Simulation summary

Compound & Symmetry & Case & measured & Theory & Result \\
\hline
Tl4GeS4 & Cc, monoclinic & - & Tl4GeS4 (monoclinic): density = 6.74 g/cm³ (directly measured density) & r2SCAN & calculated density 6.55 g/cc; decomposition energy ΔE_d (compound minus competing phases) -26 meV/atom; E_coh per atom 3.18 eV atom⁻¹ \\
CaNiS2O8 & C2/m, monoclinic & - & - & r2SCAN+U & calculated density 3.32 g/cc; decomposition energy ΔE_d (compound minus competing phases) 15 meV/atom \\
AlSc23Ba24O60 & Pm, monoclinic & - & - & r2SCAN & calculated density 5.26 g/cc; decomposition energy ΔE_d (compound minus competing phases) 28 meV/atom; E_coh per atom 6.33 eV atom⁻¹ \\
PrLiP & P4/nmm, tetragonal & - & - & r2SCAN+rVV10 & calculated density 4.97 g/cc; decomposition energy ΔE_d (compound minus competing phases) 7 meV/atom; electronic DOS g(E_F) 0.34 per eV per atom \\
filled skutterudite SnCo4Sb12 & - & - & - & r2SCAN+rVV10 & calculated density 7.98 g/cc; decomposition energy ΔE_d (compound minus competing phases) 71 meV/atom; E_coh per atom 3.39 eV atom⁻¹; electronic DOS g(E_F) 0.36 per eV per atom \\
NiFe64Si63 & Pm-3m, cubic & - & - & PBEsol & calculated density 6.89 g/cc; decomposition energy ΔE_d (compound minus competing phases) 9 meV/atom; electronic DOS g(E_F) 0.19 per eV per atom \\
In2Ag7Mg3 & I4/mmm, tetragonal & - & - & r2SCAN & calculated density 7.98 g/cc; decomposition energy ΔE_d (compound minus competing phases) 1 meV/atom; E_coh per atom 2.65 eV atom⁻¹; electronic DOS g(E_F) 0.25 per eV per atom \\
Ni2TaSe2S & P21/m, monoclinic & - & - & r2SCAN+rVV10 & calculated density 7.28 g/cc; decomposition energy ΔE_d (compound minus competing phases) 42 meV/atom; E_coh per atom 5.10 eV atom⁻¹; electronic DOS g(E_F) 0.61 per eV per atom \\
CrSiTe3 & R-3 & - & density = 5.621 g/cm³ (hexagonal, calculated from X-ray cell) & r2SCAN & calculated density 5.23 g/cc; decomposition energy ΔE_d (compound minus competing phases) -45 meV/atom; E_coh per atom 3.33 eV atom⁻¹ \\
GaBa2Ge & Amm2, orthorhombic & - & - & r2SCAN+rVV10 & calculated density 5.16 g/cc; decomposition energy ΔE_d (compound minus competing phases) 36 meV/atom; E_coh per atom 3.51 eV atom⁻¹; electronic DOS g(E_F) 0.40 per eV per atom \\
BeCd15O16 & Im-3m, cubic & spin-paired calculation & - & HSE06 & calculated density 8.02 g/cc \\
yttrium monocarbide & C2/m, monoclinic & - & - & rev-vdW-DF2 & calculated density 4.70 g/cc; decomposition energy ΔE_d (compound minus competing phases) 89 meV/atom; electronic DOS g(E_F) 0.66 per eV per atom \\
SrSb2 & P21/m, monoclinic & - & - & r2SCAN+rVV10 & calculated density 5.75 g/cc; decomposition energy ΔE_d (compound minus competing phases) -9 meV/atom; E_coh per atom 3.31 eV atom⁻¹; electronic DOS g(E_F) 0.04 per eV per atom \\
Ta8MnLi7O24 & C2/m, monoclinic & - & - & r2SCAN & calculated density 7.22 g/cc; decomposition energy ΔE_d (compound minus competing phases) 124 meV/atom; E_coh per atom 6.43 eV atom⁻¹ \\
spinel cobalt rhodite & - & - & - & r2SCAN & calculated density 7.11 g/cc; decomposition energy ΔE_d (compound minus competing phases) 14 meV/atom; E_coh per atom 4.86 eV atom⁻¹ \\
Ta2MoS6 & Cm & - & - & r2SCAN+rVV10 & calculated density 6.32 g/cc; decomposition energy ΔE_d (compound minus competing phases) 15 meV/atom; E_coh per atom 5.69 eV atom⁻¹; electronic DOS g(E_F) 0.42 per eV per atom \\